Simulation summary

Compound; Space group; System; Theory; Remark; Result
cubic boron monoarsenide; -; substitutional S impurity at the As site (SAs), neutral, 1 unpaired electron, 1e20 defects/cm³; r2SCAN + T-matrix and Boltzmann transport; "this method missed its lab check; leaves out scattering by the defect's spin or reorientation"; "mean phonon-defect scattering rate from the mass change alone (1.5 THz) 0.070 ns⁻¹; mean phonon-defect scattering rate from the mass change alone (2 THz) 0.22 ns⁻¹; mean phonon-defect scattering rate from the mass change alone (3 THz) 1.2 ns⁻¹; mean phonon-defect scattering rate from the mass change alone (4 THz) 4.4 ns⁻¹; mean phonon-defect scattering rate from the mass change alone (6 THz) 31 ns⁻¹; mean phonon-defect scattering rate from the mass change alone (8 THz) 49 ns⁻¹"
gas-phase dissociative electron attachment e⁻ + MgCpCl → MgCl + Cp⁻; -; -; r2SCAN-D4//ωB97X-D3(BJ); not checked against measurements; thermochemical threshold energy at 0 K 1.75 eV
Si3H8 adsorbate on the NiSi(111) slab with mixed Ni–Si termination and a pre-existing adlayer of 8.6 CO units per nm²; -; 1.16 nm² cell; r2SCAN+rVV10//rev-vdW-DF2; "the same calculation in rev-vdW-DF2 missed its lab check on clean surfaces; the surface itself rearranges; an adsorbed state may be short-lived"; change in adsorption energy from the clean surface (positive if weaker) 0.18 eV
clean (100) surface of TiN; -; "C atom (in C6H5CoO; bonded to H, 2 C and Co; one of 5 alike) of the adsorbed product of the step CoCp(CO)2 → Co(C5H5)(CO)* + CO*, coverage 0.86 per nm²"; PBEsol ΔSCF on r2SCAN+rVV10 geometries; "not checked against measurements; the product may have lower forms"; core-level C 1s binding-energy shift (relative to C bonded to H, 2 C and Co in gaseous CoCp(CO)2, after adding the adsorbate-free surface's work function) -3.46 eV
monoclinic HfO2; P21/c; Al on Hf's site next to Nb on Hf's site, charge -1, spin 1/2, about C1 symmetry, nucleus: Hf with 7 O at 2.04 to 2.26 Å, 3.47 Å from the atom with the most spin; DD-PBE0 on HSE06 geometries; "hardly checked against measurements for such a metal; the isotropic part lacks core polarization"; "isotropic ¹⁷⁷Hf hyperfine coupling a 6.10 MHz; axial ¹⁷⁷Hf hyperfine coupling b (A∥ = a + 2b) -0.16 MHz"
clean Ru(0001) surface; -; band of the antisymmetric C-H stretch of CH3 bonded to two Ru (one mode per cell) at the reacting site after the step AlMe3 → AlMe2* + Me*, 1.0 nm² cell; r2SCAN+rVV10; the product may have lower forms; "mean length of the stretching bonds 1.097 Å; Cartesian force constant between the bond's two atoms (along the bond) 29.1 eV/Å²"
amorphous phase of In-Ga-Zn-O with 3:2:1 cation stoichiometry; -; "Ga atom (neighbours O at 1.91, 1.91, 1.92, 1.95 and 2.01 Å; nearest metal In at 3.08 Å), defect-free, quenched sample 5"; HSE06 ΔSCF on r2SCAN geometries; "not checked against measurements; a learned potential made the glass"; core-level Ga 2p binding-energy shift (relative to its element's mean in the defect-free film) 0.10 eV
beta-gallia; -; complex of a substitutional Mg impurity at the Ga site and a substitutional N impurity at the O site (MgGa–NO), charge 0, on the O site with 3 Ga at 1.84 to 1.94 Å and the Ga site with 6 O at 1.94 to 2.07 Å; r²SCAN; such values missed their lab check; "initial-state O 1s binding-energy shift from the perfect crystal (mean over 2 atoms 2.2 Å from the defect's centre, the lower in value of 2 sorts there) -0.43 eV; initial-state O 1s binding-energy shift from the perfect crystal (one atom 2.2 Å from the defect's centre, the higher in value of 2 sorts there) 2.68 eV; initial-state O 1s binding-energy shift from the perfect crystal (mean over 2 atoms 2.4 Å from the defect's centre) -0.69 eV; initial-state O 1s binding-energy shift from the perfect crystal (one atom 3.0 Å from the defect's centre) -0.58 eV; initial-state O 1s binding-energy shift from the perfect crystal (mean over 2 atoms 3.7 Å from the defect's centre) 0.01 eV"
CH3C(CH2)(CH3)N adsorbate on the silicon-terminated (10-12) face of TaSi2 already covered by 15.7 additional silicon atoms per square nanometer; -; 1.53 nm² cell; optB88-vdW//rev-vdW-DF2; "the same calculation in rev-vdW-DF2 missed its lab check on clean surfaces; the layer rearranges into a lower form than its reference; the layer has a lower arrangement that the search missed; the layer is metastable"; formation energy (against CH4(g), NH3(g) and H2(g)) 1.38 eV
(Sc, F) co-substituted perovskite BaZrO3 (1 Sc on Zr sites and 1 F on O sites per 8 formula units); -; lowest arrangement found, stress-free, space group Pm; DD-PBE0 on r2SCAN+rVV10 geometries; "not checked against measurements; its symmetry isn't settled"; calculated band gap 5.04 eV
interstitial fluorine in amorphous indium gallium zinc oxide (In:Ga:Zn = 3:1:1); -; mean over sites; HSE06 (relaxed in HSE06) + transition-state theory with r2SCAN prefactors; "a learned potential made the glass; not checked against measurements; a lower hop is often missed; one hop doesn't show how mobile it is"; "log10 of the lowest-barrier hop's rate per second (charge -1, F moves to another place, at 100 °C) 1.1; log10 of the lowest-barrier hop's rate per second (charge -1, F moves to another place, at 250 °C) 4.5; log10 of the lowest-barrier hop's rate per second (charge -1, F moves to another place, at 400 °C) 6.4"
wurtzite AlN; P63mc; Zr on Al's site next to interstitial N, charge -2, Cs symmetry, local vibrational mode: the 2nd highest of 3, mostly of atoms other than the defect's N; r²SCAN; -; "isotope shift of the harmonic wavenumber (¹⁵N in place of ¹⁴N at the defect's N) -2.8 cm-1; isotope shift of the harmonic wavenumber (¹⁵N in place of ¹⁴N at an N 2.31 Å from the defect's N) -26.8 cm-1"
Ni(CH3)Cl* + H* → NiCl* + CH4* on Al-terminated Ni2Al3(10-11); -; -; optB88-vdW//rev-vdW-DF2; this method puts whole depositions too far uphill; reaction energy (each species adsorbed separately) 0.14 eV
alpha-Al2O3; R-3c; C on O's site next to Y on Al's site, charge +1, spin 1/2, about C1 symmetry, nucleus: O with 4 Al at 1.84 to 1.99 Å, 2.49 Å from the atom with the most spin; HSE; a lower, rearranged state exists; "isotropic ¹⁷O hyperfine coupling a -22.7 MHz; axial ¹⁷O hyperfine coupling b (A∥ = a + 2b) -10.3 MHz; quadrupole coupling eQVzz/h of ¹⁷O 2.50 MHz; field-gradient asymmetry η 0.27; net spin on the atom (in its Voronoi cell) 0.059 electrons; net s spin on the atom (in its PAW sphere) 0.003 electrons"
gaseous HfCp2H2; -; name: bis(cyclopentadienyl)dihydridohafnium; binary-encounter-Bethe (BEB) theory on G0W0 levels//ωB97X-D3(BJ); not checked against measurements; "total electron-impact ionization cross section at 70 eV 29.8 Å²; total electron-impact ionization cross section at 100 eV 28.6 Å²; total electron-impact ionization cross section at 200 eV 22.3 Å²; total electron-impact ionization cross section at 500 eV 12.9 Å²; total electron-impact ionization cross section at 1000 eV 7.79 Å²"
clean (110) surface of RuO2; -; "etch step *Ru + *OH + HF(g) → *Ru-F + H2O(g) (HF turning OH into H2O; once the site has reacted with 1 HF), 1.18 nm² cell"; r2SCAN+rVV10; "not checked against measurements; a better way to the gas may need less; r2SCAN+rVV10's magnetism here may be an artefact"; desorption energy of the gaseous product 2.41 eV
amorphous phase of In-Ga-Zn-O with 2:3:1 cation stoichiometry; -; "O atom (bonded to 2 In and 2 Ga; 3.45 Å from the defect) at interstitial H (charge +1; as a hydroxyl; nearest metals Ga at 2.5 Å, In at 2.6 Å, Ga at 2.7 Å, In at 2.9 Å and Ga at 2.9 Å)"; r²SCAN; "such values missed their lab check; a learned potential made the glass"; "quadrupole coupling C_Q of ¹⁷O 2.37 MHz; field-gradient asymmetry η 0.60"
rutile magnesium difluoride; P4_2/mnm, tetragonal; substitutional Se impurity at the F site (SeF); DD-RSH-CAM; "a further charge may be stable; the carriers may be the host's own; a charge may not be stable; this method missed its lab check"; highest stable charge 5 e
C on Te's site beside a vacancy of Te across the layer in free-standing monolayer 2H-MoTe2; -; -; HSE; -; "most stable charge with Fermi level in mid gap 0.00 e; highest stable charge 0.00 e; lowest stable charge -1 e"
amorphous In-Ga-Zn oxide (In:Ga:Zn = 4:1:1); -; "In atom (with a share of the trapped electrons; neighbours O at 2.20, 2.21, 2.23 and 2.34 Å; nearest metal Ga at 2.82 Å; 4.95 Å from the defect) at an O vacancy holding one H (charge -1; as H on metal; the missing O was bonded to 2 In, 1 Ga and 1 Zn; nearest metals Zn at 2.0 Å, In at 2.2 Å, In at 2.3 Å, Ga at 2.5 Å and Ga at 3.3 Å)"; r²SCAN; "such values missed their lab check, which had only other elements; a learned potential made the glass; it may ionize in a larger cell; metals trap two of the electrons, and in HSE06 such forms are almost never as stable as charge +1"; "quadrupole coupling C_Q of ¹¹⁵In 175 MHz; field-gradient asymmetry η 0.65"
one adsorbed In atom on an Au(100) substrate; -; -; r2SCAN+rVV10; this method missed its lab check on barriers; "hopping diffusion barrier in the easiest direction 0.426 eV; barrier for exchange with a surface atom 0.283 eV"
amorphous In-Ga oxide (In:Ga = 1:1); -; "O atom (bonded to 1 In and 2 Ga; 2.62 Å from the defect) at an O vacancy (charge +2; the missing O was bonded to 1 In and 3 Ga; nearest metals Ga at 2.2 Å, Ga at 2.3 Å, Ga at 2.3 Å, In at 2.7 Å and Ga at 3.0 Å)"; r²SCAN; "not checked against measurements; a learned potential made the glass; without the cell's charged background, about 0.2 eV higher per unit of positive charge; with the core hole its sign may differ"; "initial-state O 1s binding-energy shift (relative to its element's mean in the defect-free film) 0.99 eV; initial-state O 1s binding-energy shift (relative to the same atom without the defect) 0.49 eV"
h-BN; P63/mmc; N on B's site next to interstitial H, at the measured lattice, charge 0, spin 1/2, about Cs symmetry, nucleus: N with 2 N at 1.40 Å, part of the defect and with the most spin; HSE; -; "principal ¹⁴N hyperfine value (smallest in size) 1.23 MHz; principal ¹⁴N hyperfine value (middle in size) 2.75 MHz; principal ¹⁴N hyperfine value (largest in size) 123 MHz; core-polarization part of the isotropic ¹⁴N hyperfine coupling -39.5 MHz"
rutile tin(IV) oxide; P4_2/mnm, tetragonal; substitutional Hg impurity at the Sn site (HgSn), net spin 1 μB at charge -1 and 0 μB at charge -2; r2SCAN + one-dimensional multiphonon theory with HSE06 coupling; "from an extrapolated curve; other routes probably dominate; such values missed their lab check badly, and real capture can be far faster"; direct multiphonon capture cross-section at 300 K (hole capture at charge -2) 3.1e-19 cm²